Computed values

compound  case  theory  remark  q(E_F = E_VBM), a-InGa3Zn2O8 [e]  stable charge state with the Fermi level at the conduction band minimum of a-InGa3Zn2O8 [e]
interstitial O near the interface of amorphous Al2O3 on amorphous InGa3Zn2O8  5.8 Å into the amorphous InGa3Zn2O8 from interface 1, bonded to 1 O at charge +2, bonded to 1 Ga + 2 In + 1 Zn at charge -2  HISS  one site in one model; shallow levels aren't counted; the defect moves or rebonds away from this site; its depth differs with its charge  2  -2